1. (CH3)2NNH2* on Ru(0001): rev-vdW-DF2 (remark: this method missed its lab check) binding energy to the surface (negative if bound) -1.81 eV, E$_f$ [CH$_4$(g)/NH$_3$(g)/H$_2$(g) reference] 1.58 eV
2. RuCp2 adsorbed on α-cristobalite SiO2(101) with 4.9 F per nm², molecularly adsorbed at 0.61 per nm²: RPA+rSE@PBEsol//r²SCAN+rVV10 (remark: not checked against measurements) ΔE$_{ads}$ (negative means binding) -0.41 eV
3. Hf(MeCp)2Me(OMe) adsorbed on Si(100)-(2×1), with one OH and one H on each dimer, and every OH on the same side of the row, molecularly adsorbed at 0.42 per nm²: ωB97M-V//r²SCAN+rVV10 (remark: not checked against measurements) ΔE$_{ads}$ (negative means binding) -1.03 eV
4. WF6 adsorbed on bare monoclinic HfO2(001), coverage 0.95 per nm², intact: rev-vdW-DF2//r²SCAN+rVV10 (remark: not checked against measurements; the surface is metastable, as it has a lower form; at best metastable, as a reacted form is lower in r2SCAN+rVV10; a bond of the surface opens) ΔE$_{ads}$ (negative means binding) -2.87 eV